{"compound": "CaIn2Si2", "space_group": "P4mm", "method": "DFT (LDA)", "E_f [eV/atom]": 0.06}
{"compound": "Li₂TiF₆ (lithium titanium fluoride)", "space_group": "P4₂/mnm, no. 136", "method": "PET-MAD-S 1.6+D3(BJ) (machine-learned potential)", "E_f [eV/atom]": -3.55}